Relaxed structures from a DFT study of Co(CH2CHCH2)(CO)3 adsorbed on Co/Si-terminated CoSi(100) precovered with 2.6 CH2CHCH2 per nm²

They can include metastable forms and reference structures, such as a clean host or a free molecule. Learned potentials proposed many of the starting structures, and made any amorphous part.

A slab (C12Co64H20Si64), relaxed in rev-vdW-DF2 with the first 64 atoms held:
160
Lattice="12.4992 0 0 0 12.4992 0 0 0 25" pbc="T T F"
Co 0 2.219 6
Co 6.25 2.219 6
Co 3.125 5.344 6
Co 9.374 5.344 6
Co 0 8.469 6
Co 6.25 8.469 6
Co 3.125 11.594 6
Co 9.374 11.594 6
Si 0.983 0 6.055
Si 7.232 0 6.055
Si 4.107 3.125 6.055
Si 10.357 3.125 6.055
Si 0.983 6.25 6.055
Si 7.232 6.25 6.055
Si 4.107 9.374 6.055
Si 10.357 9.374 6.055
Si 4.687 0.58 6.874
Si 10.937 0.58 6.874
Co 2.468 1.562 6.929
Co 8.718 1.562 6.929
Si 1.562 3.704 6.874
Si 7.812 3.704 6.874
Co 5.593 4.687 6.929
Co 11.842 4.687 6.929
Si 4.687 6.829 6.874
Si 10.937 6.829 6.874
Co 2.468 7.812 6.929
Co 8.718 7.812 6.929
Si 1.562 9.954 6.874
Si 7.812 9.954 6.874
Co 5.593 10.937 6.929
Co 11.842 10.937 6.929
Co 4.687 2.468 8.21
Co 10.937 2.468 8.21
Co 1.562 5.593 8.21
Co 7.812 5.593 8.21
Co 4.687 8.718 8.21
Co 10.937 8.718 8.21
Co 1.562 11.842 8.21
Co 7.812 11.842 8.21
Si 0.58 1.562 8.264
Si 6.829 1.562 8.264
Si 3.704 4.687 8.264
Si 9.954 4.687 8.264
Si 0.58 7.812 8.264
Si 6.829 7.812 8.264
Si 3.704 10.937 8.264
Si 9.954 10.937 8.264
Co 5.344 0 9.139
Co 11.594 0 9.139
Si 3.125 0.983 9.084
Si 9.374 0.983 9.084
Co 2.219 3.125 9.139
Co 8.469 3.125 9.139
Si 0 4.107 9.084
Si 6.25 4.107 9.084
Co 5.344 6.25 9.139
Co 11.594 6.25 9.139
Si 3.125 7.232 9.084
Si 9.374 7.232 9.084
Co 2.219 9.374 9.139
Co 8.469 9.374 9.139
Si 0 10.357 9.084
Si 6.25 10.357 9.084
Co 0.01 2.227 10.42
Co 6.259 2.227 10.42
Co 3.146 5.35 10.414
Co 9.396 5.35 10.414
Co 0.01 8.477 10.42
Co 6.259 8.477 10.42
Co 3.146 11.6 10.414
Co 9.395 11.6 10.414
Si 0.983 0.007 10.487
Si 7.232 0.007 10.487
Si 4.107 3.119 10.497
Si 10.357 3.119 10.497
Si 0.983 6.256 10.487
Si 7.232 6.256 10.487
Si 4.107 9.369 10.497
Si 10.357 9.369 10.497
Co 2.476 1.524 11.317
Co 8.726 1.524 11.317
Si 1.572 3.699 11.274
Si 7.821 3.699 11.274
Co 5.597 4.683 11.339
Co 11.847 4.683 11.339
Co 2.477 7.774 11.317
Co 8.726 7.774 11.317
Si 1.572 9.949 11.274
Si 7.821 9.949 11.274
Co 5.597 10.932 11.339
Co 11.847 10.932 11.339
Si 4.7 0.55 11.353
Si 10.95 0.55 11.353
Si 4.7 6.8 11.353
Si 10.95 6.8 11.353
Co 4.701 2.443 12.593
Co 10.95 2.443 12.593
Co 1.627 5.61 12.579
Co 7.876 5.61 12.579
Co 4.701 8.692 12.593
Co 10.95 8.692 12.593
Co 1.626 11.86 12.579
Co 7.876 11.86 12.579
Si 0.589 1.52 12.85
Si 6.838 1.52 12.849
Si 0.589 7.769 12.849
Si 6.838 7.769 12.849
Si 3.741 4.69 12.868
Si 9.991 4.69 12.868
Si 3.74 10.939 12.868
Si 9.99 10.939 12.868
Co 2.204 3.103 13.329
Co 8.454 3.103 13.328
Co 2.204 9.352 13.328
Co 8.454 9.353 13.328
Si 0.11 3.996 13.436
Si 6.359 3.996 13.436
Si 0.11 10.245 13.435
Si 6.359 10.245 13.435
Si 3.157 0.976 13.59
Si 9.406 0.976 13.589
Co 5.436 6.086 13.557
Co 11.685 6.086 13.557
Si 3.157 7.225 13.589
Si 9.406 7.225 13.589
Co 5.436 12.335 13.557
Co 11.685 12.335 13.557
C 5.819 0.324 15.534
C 12.068 0.321 15.535
C 3.289 0.678 15.49
C 9.539 0.68 15.49
C 4.516 6.06 15.495
C 10.766 6.06 15.495
C 5.82 6.572 15.535
C 12.069 6.573 15.535
C 3.291 6.931 15.49
C 9.54 6.93 15.49
C 4.516 12.309 15.495
C 10.765 12.308 15.494
H 5.971 1.398 15.676
H 12.223 1.395 15.677
H 4.36 5.004 15.735
H 10.611 5.004 15.735
H 5.974 7.646 15.677
H 12.223 7.647 15.677
H 4.362 11.253 15.736
H 10.608 11.253 15.735
H 2.408 0.17 15.899
H 8.658 0.174 15.901
H 0.385 5.934 15.875
H 6.634 5.932 15.876
H 2.409 6.427 15.904
H 8.659 6.426 15.903
H 0.383 12.18 15.877
H 6.634 12.184 15.876
H 3.444 1.632 16.018
H 9.696 1.634 16.016
H 3.451 7.886 16.014
H 9.699 7.885 16.015

A slab (C12Co64H20Si64), relaxed in rev-vdW-DF2 with the first 64 atoms held:
160
Lattice="12.4992 0 0 0 12.4992 0 0 0 25" pbc="T T F"
Co 0 2.219 6
Co 6.25 2.219 6
Co 3.125 5.344 6
Co 9.374 5.344 6
Co 0 8.469 6
Co 6.25 8.469 6
Co 3.125 11.594 6
Co 9.374 11.594 6
Si 0.983 0 6.055
Si 7.232 0 6.055
Si 4.107 3.125 6.055
Si 10.357 3.125 6.055
Si 0.983 6.25 6.055
Si 7.232 6.25 6.055
Si 4.107 9.374 6.055
Si 10.357 9.374 6.055
Si 4.687 0.58 6.874
Si 10.937 0.58 6.874
Co 2.468 1.562 6.929
Co 8.718 1.562 6.929
Si 1.562 3.704 6.874
Si 7.812 3.704 6.874
Co 5.593 4.687 6.929
Co 11.842 4.687 6.929
Si 4.687 6.829 6.874
Si 10.937 6.829 6.874
Co 2.468 7.812 6.929
Co 8.718 7.812 6.929
Si 1.562 9.954 6.874
Si 7.812 9.954 6.874
Co 5.593 10.937 6.929
Co 11.842 10.937 6.929
Co 4.687 2.468 8.21
Co 10.937 2.468 8.21
Co 1.562 5.593 8.21
Co 7.812 5.593 8.21
Co 4.687 8.718 8.21
Co 10.937 8.718 8.21
Co 1.562 11.842 8.21
Co 7.812 11.842 8.21
Si 0.58 1.562 8.264
Si 6.829 1.562 8.264
Si 3.704 4.687 8.264
Si 9.954 4.687 8.264
Si 0.58 7.812 8.264
Si 6.829 7.812 8.264
Si 3.704 10.937 8.264
Si 9.954 10.937 8.264
Co 5.344 0 9.139
Co 11.594 0 9.139
Si 3.125 0.983 9.084
Si 9.374 0.983 9.084
Co 2.219 3.125 9.139
Co 8.469 3.125 9.139
Si 0 4.107 9.084
Si 6.25 4.107 9.084
Co 5.344 6.25 9.139
Co 11.594 6.25 9.139
Si 3.125 7.232 9.084
Si 9.374 7.232 9.084
Co 2.219 9.374 9.139
Co 8.469 9.374 9.139
Si 0 10.357 9.084
Si 6.25 10.357 9.084
Co 0.015 2.229 10.419
Co 6.257 2.229 10.42
Co 3.151 5.349 10.415
Co 9.397 5.352 10.412
Co 0.013 8.488 10.422
Co 6.262 8.476 10.42
Co 3.137 11.598 10.412
Co 9.397 11.589 10.418
Si 7.229 0.001 10.481
Si 4.107 3.116 10.501
Si 10.364 3.134 10.478
Si 0.985 6.258 10.484
Si 7.234 6.252 10.486
Si 4.104 9.369 10.496
Si 10.361 9.375 10.505
Si 0.975 12.492 10.509
Si 10.952 0.575 11.316
Co 2.476 1.515 11.325
Co 8.72 1.538 11.273
Si 1.582 3.697 11.275
Si 7.825 3.688 11.287
Co 5.603 4.676 11.347
Co 11.855 4.69 11.331
Co 2.481 7.766 11.317
Co 8.723 7.77 11.32
Si 1.565 9.948 11.283
Si 7.822 9.945 11.278
Co 5.59 10.927 11.337
Si 4.695 0.545 11.352
Si 4.708 6.793 11.351
Si 10.952 6.798 11.352
Co 11.847 10.925 11.414
Co 4.699 2.434 12.596
Co 10.971 2.504 12.574
Co 1.637 5.613 12.574
Co 7.88 5.583 12.578
Co 4.713 8.686 12.582
Co 10.949 8.676 12.58
Co 1.595 11.837 12.607
Co 7.872 11.867 12.58
Si 6.846 7.76 12.846
Si 0.602 1.527 12.855
Si 6.841 1.522 12.854
Si 3.749 4.685 12.869
Si 9.989 4.689 12.854
Si 0.581 7.796 12.856
Si 9.993 10.914 12.862
Si 3.731 10.957 12.876
Co 2.216 3.096 13.335
Co 2.253 9.334 13.3
Co 8.451 9.349 13.336
Si 9.431 0.975 13.406
Co 8.471 3.065 13.385
Si 0.135 4.013 13.428
Si 6.356 10.245 13.434
Si 6.364 3.984 13.455
Co 5.441 12.342 13.546
Co 11.548 12.493 13.527
Si 3.152 0.952 13.614
Co 5.444 6.08 13.562
Co 11.688 6.076 13.561
Si 3.168 7.216 13.583
Si 9.417 7.222 13.594
Si 0.134 10.228 13.621
C 5.867 0.398 15.499
C 11.889 0.446 15.524
C 3.326 0.643 15.515
C 10.749 6.004 15.49
C 4.515 6.06 15.498
C 5.815 6.581 15.539
C 3.284 6.924 15.484
C 9.543 6.9 15.494
C 12.176 10.404 15.495
C 11.345 11.653 15.473
C 4.588 12.322 15.502
H 5.965 1.481 15.615
C 12.066 6.476 15.559
H 0.458 0.574 15.712
H 10.564 4.945 15.696
H 4.366 5.004 15.743
H 12.257 7.536 15.738
H 5.962 7.657 15.677
H 10.276 11.531 15.677
H 11.265 1.291 15.818
H 4.487 11.266 15.774
H 6.731 12.314 15.823
H 2.472 0.087 15.923
H 0.358 5.801 15.89
H 6.631 5.947 15.886
H 2.401 6.416 15.889
H 8.652 6.411 15.903
H 11.617 9.537 15.871
H 9.72 7.847 16.027
H 3.436 7.88 16.01
H 3.442 1.589 16.067
H 0.604 10.521 16.081

A slab (C12Co64H20Si64), relaxed in rev-vdW-DF2 with the first 64 atoms held:
160
Lattice="12.4992 0 0 0 12.4992 0 0 0 25" pbc="T T F"
Co 0 2.219 6
Co 6.25 2.219 6
Co 3.125 5.344 6
Co 9.374 5.344 6
Co 0 8.469 6
Co 6.25 8.469 6
Co 3.125 11.594 6
Co 9.374 11.594 6
Si 0.983 0 6.055
Si 7.232 0 6.055
Si 4.107 3.125 6.055
Si 10.357 3.125 6.055
Si 0.983 6.25 6.055
Si 7.232 6.25 6.055
Si 4.107 9.374 6.055
Si 10.357 9.374 6.055
Si 4.687 0.58 6.874
Si 10.937 0.58 6.874
Co 2.468 1.562 6.929
Co 8.718 1.562 6.929
Si 1.562 3.704 6.874
Si 7.812 3.704 6.874
Co 5.593 4.687 6.929
Co 11.842 4.687 6.929
Si 4.687 6.829 6.874
Si 10.937 6.829 6.874
Co 2.468 7.812 6.929
Co 8.718 7.812 6.929
Si 1.562 9.954 6.874
Si 7.812 9.954 6.874
Co 5.593 10.937 6.929
Co 11.842 10.937 6.929
Co 4.687 2.468 8.21
Co 10.937 2.468 8.21
Co 1.562 5.593 8.21
Co 7.812 5.593 8.21
Co 4.687 8.718 8.21
Co 10.937 8.718 8.21
Co 1.562 11.842 8.21
Co 7.812 11.842 8.21
Si 0.58 1.562 8.264
Si 6.829 1.562 8.264
Si 3.704 4.687 8.264
Si 9.954 4.687 8.264
Si 0.58 7.812 8.264
Si 6.829 7.812 8.264
Si 3.704 10.937 8.264
Si 9.954 10.937 8.264
Co 5.344 0 9.139
Co 11.594 0 9.139
Si 3.125 0.983 9.084
Si 9.374 0.983 9.084
Co 2.219 3.125 9.139
Co 8.469 3.125 9.139
Si 0 4.107 9.084
Si 6.25 4.107 9.084
Co 5.344 6.25 9.139
Co 11.594 6.25 9.139
Si 3.125 7.232 9.084
Si 9.374 7.232 9.084
Co 2.219 9.374 9.139
Co 8.469 9.374 9.139
Si 0 10.357 9.084
Si 6.25 10.357 9.084
Co 0.011 2.228 10.418
Co 6.259 2.228 10.421
Co 9.397 5.349 10.415
Co 3.146 5.35 10.416
Co 0.011 8.475 10.421
Co 6.258 8.475 10.421
Co 3.147 11.601 10.411
Co 9.393 11.597 10.417
Si 0.984 0.006 10.484
Si 7.231 0.008 10.485
Si 4.107 3.119 10.498
Si 10.359 3.119 10.502
Si 0.983 6.256 10.488
Si 7.234 6.255 10.488
Si 4.107 9.368 10.497
Si 10.358 9.366 10.493
Si 10.947 0.552 11.338
Co 2.477 1.522 11.319
Co 8.727 1.523 11.317
Si 1.572 3.698 11.277
Si 7.824 3.697 11.276
Co 5.598 4.682 11.34
Co 11.848 4.683 11.342
Co 2.477 7.775 11.319
Co 8.729 7.774 11.321
Si 7.818 9.945 11.275
Si 1.573 9.953 11.269
Co 5.593 10.931 11.339
Co 11.848 10.935 11.326
Si 4.702 0.551 11.353
Si 4.7 6.799 11.355
Si 10.951 6.802 11.356
Co 4.699 2.444 12.595
Co 10.96 2.427 12.599
Co 1.627 5.61 12.58
Co 7.88 5.606 12.581
Co 4.699 8.693 12.595
Co 10.949 8.704 12.594
Co 1.631 11.867 12.578
Co 7.87 11.859 12.574
Si 0.595 1.513 12.838
Si 6.84 1.522 12.849
Si 6.837 7.766 12.845
Si 9.982 10.941 12.837
Si 3.739 4.689 12.867
Si 9.997 4.682 12.874
Si 0.589 7.774 12.852
Si 3.741 10.942 12.873
Co 2.204 3.101 13.335
Co 8.462 3.095 13.333
Co 2.194 9.364 13.327
Co 8.452 9.353 13.331
Si 0.11 4.001 13.439
Si 6.364 3.994 13.436
Si 6.357 10.247 13.439
Si 0.101 10.266 13.421
Si 3.164 0.969 13.594
Si 9.406 0.968 13.605
Co 5.437 6.081 13.559
Co 11.686 6.09 13.557
Si 3.15 7.233 13.59
Si 9.412 7.229 13.591
Co 5.438 12.342 13.557
Co 11.648 12.359 13.574
C 5.82 0.37 15.524
C 11.085 0.501 15.483
C 3.281 0.645 15.492
C 9.588 0.677 15.502
C 4.515 6.058 15.493
C 10.774 6.057 15.496
C 5.823 6.557 15.538
C 12.073 6.582 15.532
C 3.299 6.942 15.49
C 9.543 6.92 15.491
C 4.534 12.309 15.499
C 11.726 11.752 15.586
H 11.675 1.405 15.666
H 5.93 1.451 15.651
H 4.348 5.003 15.732
H 10.628 5.001 15.742
H 5.988 7.628 15.683
H 12.218 7.657 15.674
H 11.128 10.866 15.825
H 4.417 11.253 15.758
H 9.065 12.252 15.793
H 2.403 0.103 15.87
H 0.395 5.949 15.871
H 6.631 5.908 15.878
H 8.662 6.406 15.895
H 2.416 6.454 15.918
H 0.264 11.715 15.927
H 6.666 12.272 15.867
H 3.398 1.588 16.047
H 3.476 7.899 16.003
H 9.693 7.871 16.026
H 9.254 1.512 16.134

A slab (C12Co64H20Si64), relaxed in rev-vdW-DF2 with the first 64 atoms held:
160
Lattice="12.4992 0 0 0 12.4992 0 0 0 25" pbc="T T F"
Co 0 2.219 6
Co 6.25 2.219 6
Co 3.125 5.344 6
Co 9.374 5.344 6
Co 0 8.469 6
Co 6.25 8.469 6
Co 3.125 11.594 6
Co 9.374 11.594 6
Si 0.983 0 6.055
Si 7.232 0 6.055
Si 4.107 3.125 6.055
Si 10.357 3.125 6.055
Si 0.983 6.25 6.055
Si 7.232 6.25 6.055
Si 4.107 9.374 6.055
Si 10.357 9.374 6.055
Si 4.687 0.58 6.874
Si 10.937 0.58 6.874
Co 2.468 1.562 6.929
Co 8.718 1.562 6.929
Si 1.562 3.704 6.874
Si 7.812 3.704 6.874
Co 5.593 4.687 6.929
Co 11.842 4.687 6.929
Si 4.687 6.829 6.874
Si 10.937 6.829 6.874
Co 2.468 7.812 6.929
Co 8.718 7.812 6.929
Si 1.562 9.954 6.874
Si 7.812 9.954 6.874
Co 5.593 10.937 6.929
Co 11.842 10.937 6.929
Co 4.687 2.468 8.21
Co 10.937 2.468 8.21
Co 1.562 5.593 8.21
Co 7.812 5.593 8.21
Co 4.687 8.718 8.21
Co 10.937 8.718 8.21
Co 1.562 11.842 8.21
Co 7.812 11.842 8.21
Si 0.58 1.562 8.264
Si 6.829 1.562 8.264
Si 3.704 4.687 8.264
Si 9.954 4.687 8.264
Si 0.58 7.812 8.264
Si 6.829 7.812 8.264
Si 3.704 10.937 8.264
Si 9.954 10.937 8.264
Co 5.344 0 9.139
Co 11.594 0 9.139
Si 3.125 0.983 9.084
Si 9.374 0.983 9.084
Co 2.219 3.125 9.139
Co 8.469 3.125 9.139
Si 0 4.107 9.084
Si 6.25 4.107 9.084
Co 5.344 6.25 9.139
Co 11.594 6.25 9.139
Si 3.125 7.232 9.084
Si 9.374 7.232 9.084
Co 2.219 9.374 9.139
Co 8.469 9.374 9.139
Si 0 10.357 9.084
Si 6.25 10.357 9.084
Co 0.013 2.231 10.419
Co 6.262 2.231 10.419
Co 3.153 5.351 10.413
Co 9.402 5.351 10.413
Co 0.016 8.489 10.421
Co 6.266 8.489 10.421
Co 3.138 11.589 10.417
Co 9.387 11.589 10.417
Si 4.114 3.131 10.482
Si 10.363 3.131 10.482
Si 0.987 6.254 10.483
Si 7.237 6.254 10.483
Si 4.108 9.376 10.503
Si 10.358 9.376 10.503
Si 0.972 12.487 10.504
Si 7.221 12.487 10.504
Si 4.698 0.57 11.317
Si 10.948 0.57 11.317
Co 2.47 1.529 11.284
Co 8.719 1.529 11.283
Si 1.585 3.688 11.287
Si 7.835 3.688 11.287
Co 5.613 4.684 11.338
Co 11.863 4.684 11.338
Si 4.71 6.792 11.349
Si 10.96 6.792 11.349
Co 2.478 7.763 11.319
Co 8.728 7.763 11.319
Si 1.568 9.944 11.287
Si 7.818 9.944 11.286
Co 5.593 10.92 11.41
Co 11.842 10.92 11.41
Co 4.72 2.497 12.577
Co 10.969 2.497 12.577
Co 1.642 5.591 12.573
Co 7.891 5.591 12.573
Co 4.713 8.669 12.566
Co 10.963 8.669 12.566
Co 1.589 11.842 12.614
Co 7.839 11.842 12.613
Si 0.603 1.533 12.858
Si 6.853 1.533 12.858
Si 3.749 4.688 12.852
Si 9.998 4.688 12.852
Si 0.589 7.786 12.851
Si 6.839 7.786 12.851
Si 3.735 10.931 12.871
Si 9.985 10.931 12.871
Co 2.252 9.329 13.31
Co 8.501 9.329 13.309
Si 3.179 0.955 13.421
Si 9.428 0.955 13.42
Co 2.233 3.065 13.387
Co 8.483 3.065 13.386
Si 0.142 4.002 13.448
Si 6.391 4.002 13.448
Co 5.318 12.489 13.518
Co 11.567 12.488 13.518
Co 5.45 6.07 13.566
Co 11.699 6.07 13.566
Si 3.183 7.213 13.587
Si 9.434 7.213 13.587
Si 0.128 10.221 13.613
Si 6.378 10.22 13.612
C 5.762 0.433 15.503
C 12.01 0.433 15.504
C 4.502 6.012 15.497
C 10.752 6.012 15.497
C 3.299 6.912 15.491
C 9.548 6.912 15.491
C 5.912 10.386 15.486
C 12.159 10.386 15.486
C 5.143 11.674 15.48
C 11.39 11.675 15.48
C 5.822 6.478 15.565
C 12.071 6.478 15.565
H 0.593 0.495 15.655
H 6.843 0.496 15.655
H 4.312 4.954 15.704
H 10.561 4.954 15.704
H 6.016 7.538 15.74
H 12.266 7.538 15.739
H 4.076 11.611 15.718
H 10.323 11.613 15.718
H 5.196 1.316 15.805
H 11.445 1.317 15.804
H 5.307 9.538 15.833
H 11.553 9.539 15.832
H 0.358 5.799 15.899
H 6.608 5.8 15.899
H 2.403 6.429 15.9
H 8.652 6.428 15.899
H 3.478 7.862 16.018
H 9.726 7.862 16.019
H 0.582 10.445 16.089
H 6.835 10.446 16.086

A slab (C18Co65H25O3Si64), relaxed in rev-vdW-DF2 with the first 64 atoms held:
175
Lattice="12.4992 0 0 0 12.4992 0 0 0 27.5" pbc="T T F"
Co 0 2.219 6
Co 6.25 2.219 6
Co 3.125 5.344 6
Co 9.374 5.344 6
Co 0 8.469 6
Co 6.25 8.469 6
Co 3.125 11.594 6
Co 9.374 11.594 6
Si 0.983 0 6.055
Si 7.232 0 6.055
Si 4.107 3.125 6.055
Si 10.357 3.125 6.055
Si 0.983 6.25 6.055
Si 7.232 6.25 6.055
Si 4.107 9.374 6.055
Si 10.357 9.374 6.055
Si 4.687 0.58 6.874
Si 10.937 0.58 6.874
Co 2.468 1.562 6.929
Co 8.718 1.562 6.929
Si 1.562 3.704 6.874
Si 7.812 3.704 6.874
Co 5.593 4.687 6.929
Co 11.842 4.687 6.929
Si 4.687 6.829 6.874
Si 10.937 6.829 6.874
Co 2.468 7.812 6.929
Co 8.718 7.812 6.929
Si 1.562 9.954 6.874
Si 7.812 9.954 6.874
Co 5.593 10.937 6.929
Co 11.842 10.937 6.929
Co 4.687 2.468 8.21
Co 10.937 2.468 8.21
Co 1.562 5.593 8.21
Co 7.812 5.593 8.21
Co 4.687 8.718 8.21
Co 10.937 8.718 8.21
Co 1.562 11.842 8.21
Co 7.812 11.842 8.21
Si 0.58 1.562 8.264
Si 6.829 1.562 8.264
Si 3.704 4.687 8.264
Si 9.954 4.687 8.264
Si 0.58 7.812 8.264
Si 6.829 7.812 8.264
Si 3.704 10.937 8.264
Si 9.954 10.937 8.264
Co 5.344 0 9.138
Co 11.594 0 9.138
Si 3.125 0.983 9.084
Si 9.374 0.983 9.084
Co 2.219 3.125 9.138
Co 8.469 3.125 9.138
Si 0 4.107 9.084
Si 6.25 4.107 9.084
Co 5.344 6.25 9.138
Co 11.594 6.25 9.138
Si 3.125 7.232 9.084
Si 9.374 7.232 9.084
Co 2.219 9.374 9.138
Co 8.469 9.374 9.138
Si 0 10.357 9.084
Si 6.25 10.357 9.084
Co 0.027 2.203 10.428
Co 6.27 2.221 10.407
Co 9.377 5.34 10.408
Co 3.142 5.357 10.411
Co 0.015 8.482 10.404
Co 6.267 8.49 10.423
Co 3.117 11.605 10.444
Co 9.395 11.607 10.43
Si 0.988 0 10.523
Si 7.23 0 10.498
Si 4.109 3.128 10.475
Si 10.36 3.115 10.471
Si 7.229 6.243 10.488
Si 0.984 6.251 10.478
Si 4.112 9.395 10.496
Si 10.347 9.376 10.479
Si 4.709 0.575 11.313
Si 10.972 0.557 11.323
Co 8.721 1.554 11.337
Si 1.58 3.678 11.323
Si 7.813 3.657 11.346
Co 11.857 4.622 11.302
Co 5.596 4.658 11.304
Si 4.691 6.831 11.277
Si 10.937 6.779 11.258
Co 2.453 7.831 11.336
Si 7.841 9.932 11.319
Si 1.572 9.955 11.311
Co 11.861 10.944 11.333
Co 2.475 1.536 11.407
Co 8.716 7.769 11.375
Co 5.604 10.928 11.389
Co 10.927 8.637 12.538
Co 4.766 2.507 12.56
Co 10.982 2.454 12.566
Co 7.817 5.537 12.555
Co 1.588 5.585 12.556
Co 4.729 8.729 12.582
Co 7.83 11.832 12.598
Si 0.583 1.584 12.84
Si 9.947 4.64 12.811
Si 3.726 4.674 12.821
Si 0.618 7.751 12.843
Si 6.86 7.796 12.847
Si 3.759 10.912 12.834
Co 1.552 11.761 12.801
Si 6.853 1.56 12.889
Si 9.957 10.915 12.857
Co 5.319 6.23 13.336
Co 11.613 6.167 13.282
Si 9.463 0.865 13.424
Si 3.21 7.149 13.444
Si 12.347 10.124 13.385
Co 2.267 3.084 13.503
Co 8.552 9.268 13.456
Co 5.324 12.471 13.508
Si 3.296 1.056 13.553
Co 8.576 2.946 13.564
Si 0.052 4.079 13.565
Si 6.293 4.096 13.594
Si 9.488 7.03 13.583
Co 2.272 9.262 13.588
Si 6.407 10.242 13.604
Co 11.57 12.388 13.629
C 1.805 12.025 14.624
O 2.542 0.438 15.13
Co 0.812 10.615 15.286
C 2.535 9.322 15.376
C 9.104 9.705 15.412
C 5.864 10.295 15.439
C 5.045 11.538 15.416
C 5.635 0.306 15.526
C 7.722 3.042 15.515
C 1.415 3.188 15.51
C 9.043 3.509 15.502
C 2.726 3.67 15.473
C 6.497 3.913 15.508
C 0.188 4.046 15.491
C 9.089 7.165 15.472
C 8.405 8.492 15.456
H 10.189 9.682 15.507
C 11.36 0.402 15.634
H 9.257 4.572 15.602
H 2.914 4.743 15.568
H 6.707 0.346 15.733
H 11.945 1.326 15.71
H 7.35 8.488 15.727
H 5.289 9.41 15.737
H 8.633 10.637 15.731
H 3.991 11.432 15.655
H 7.562 2.007 15.815
H 1.268 2.146 15.791
H 3.532 3.022 15.824
H 8.417 6.367 15.809
H 10.308 0.598 15.887
H 5.053 1.149 15.905
H 9.836 2.847 15.85
H 0.363 5.062 15.879
H 5.637 3.434 15.994
H 11.835 3.591 16.01
H 6.666 4.897 15.972
C 0.1 9.143 15.988
H 10.015 7.154 16.065
H 6.73 10.412 16.106
O 3.073 9.036 16.385
C 11.88 11.797 16.427
O 12.253 8.174 16.517
H 11.124 11.075 16.746
C 0.657 11.689 17.031
H 1.326 0.051 17.055
H 0.776 10.99 17.862
